Calculations on the CF₃C(O)O/Ir(111) adsorption system with rev-vdW-DF2 yield a d_min(O–Ir), adsorbate O to surface Ir of 2.11 Å, a d_O–C of the adsorbed species of 1.26 Å, an intra-adsorbate C–C bond length of 1.55 Å and a maximum C-F bond length within the adsorbate of 1.35 Å.